First-principles data

PBEsol ΔSCF on r²SCAN+rVV10 geometries predicts that a Sn atom (in I3Sn; bonded to 3 I, and to 2 O of the surface) of the adsorbed product of the step O-H* + SnI4 → O-SnI3* + HI on hydroxylated (0001) surface of wurtzite ZnO with 5.6 bridging OH groups per nm² (coverage 0.92 × 10¹⁴ cm⁻²) (remark: not checked against measurements; the slab has an unscreened polarization field; the product may have lower forms; less sure, as electrons probably drifted into a level that the hole pulls down) has a ΔBE(Sn 3d5/2) vs. gas-phase SnI4 (reference Sn bonded to 4 I) of -3.50 eV.